## C8H20NiO8 (P-1)
r2SCAN+rVV10 results
∂E_g/∂p: 23.3 meV/GPa
calculated dE_g/d ln V: -0.41 eV
calculated dE_g^dir/d ln V: -0.35 eV
logarithmic derivative of the magnetic moment with respect to volume: -0.01
bulk modulus −V(∂P/∂V): 17.8 GPa

## PdRb2I2Br4 (I4/mmm)
r2SCAN+rVV10 results
∂E_g/∂p: -192 meV/GPa
calculated dE_g/d ln V: 3.67 eV
calculated dE_g^dir/d ln V: 2.50 eV
bulk modulus −V(∂P/∂V): 19.1 GPa